Q: What does DFT (r2SCAN) give for MnBe3 [P4/mmm]?
A: The density is 3.93 g/cm³, the E_hull (compound itself excluded from the hull) is 72 meV atom⁻¹, the cohesive energy is 3.77 eV atom⁻¹ and the total density of states (TDOS) at EF is 0.32 per eV per atom.

Q: What does DFT (r2SCAN) give for Zn2InAsN4 [I-4]?
A: The density is 6.31 g/cm³, the E_hull (compound itself excluded from the hull) is 21 meV atom⁻¹ and the cohesive energy is 3.51 eV atom⁻¹.

Q: What does PET-OMat, harmonic, on a structure that the potential relaxed and DFT didn't give for ErH2(BH4) [Pban]?
A: The minimum optical mode frequency at Γ from a machine-learning force field (MLFF, imaginary modes negative) is 45 cm-1, the highest zone-centre mode wavenumber from an ML force field neglecting LO/TO splitting is 2374 cm-1, the lowest phonon frequency at cell-doubling wavevectors from a machine-learning potential (negative if imaginary) is 30 cm-1, the imaginary soft-mode frequency from an ML potential (most negative value, 0 if none) is 0 cm-1, the highest phonon wavenumber calculated with a machine-learning force field is 2382 cm-1 and the MLIP-predicted mean phonon wavenumber is 976 cm-1.

Q: What does DFT (PBEsol) give for Zr4VFe6Al [P-3m1]?
A: The density is 7.57 g/cm³, the E_hull (compound itself excluded from the hull) is 9 meV atom⁻¹ and the total density of states (TDOS) at EF is 0.74 per eV per atom.

Q: What does r2SCAN+U give for NiIn2GeO6 [P2_1/c]?
A: The calculated band gap is 2.0 eV.

Task: estimate the r2SCAN+DMFT at 600 K with a fixed double counting, paramagnetic result for K2Ba2Fe3Ru5As4P4 [Cmm2] (double counting: fixed, bands: r2scan, kelvin: 600).
Answer: DMFT spectral gap in the paramagnetic state 0.0 eV, m*/m_band (DMFT) 1.42, Sommerfeld coefficient γ per formula unit from DMFT 35.6 mJ/(mol K²), largest PM-state long-lived site magnetic moment along one axis calculated with DMFT 0.55 μ_B and largest equal-time local moment along one axis in DMFT 1.85 μ_B

Q: What does r2SCAN+rVV10 give for Bi2IrO5 [Pbam]?
A: The net magnetization is 0.0 μ_B/atom.

Task: estimate the hybrid DFT (HSE06) result for NiBO2 [I-42d].
Answer: average volume per atom 8 Å3/atom

Q: What does r2SCAN+rVV10 give for CuWNO6 [P2_1/c]?
A: The average volume per atom is 11 Å3/atom.

Q: What does DFT (r2SCAN) give for Ta2Cr3Pd7 [P-3m1]?
A: The net magnetization is 0.0 μ_B/atom.

Task: estimate the r2SCAN+rVV10 result for HfSnWSe6 [P-1].
Answer: net magnetization 0.0 μ_B/atom

Task: estimate the hybrid DFT (HSE06) result for Mn7Fe16O32 [P-1].
Answer: average volume per atom 11 Å3/atom

Task: estimate the DFT (r2SCAN) result for ZrTc [Pm-3m].
Answer: formation enthalpy -0.4 eV atom⁻¹

Q: What does DFT (PBEsol) give for ZrCoPdIn [F-43m]?
A: The average volume per atom is 16 Å3/atom.

Q: What does DFT (r2SCAN) give for FePd2Al3 [P-3m1]?
A: The B0 is 156 GPa.

Q: What does DFT (r2SCAN) give for HfZr3C2 [Imm2]?
A: The average volume per atom is 17 Å3/atom.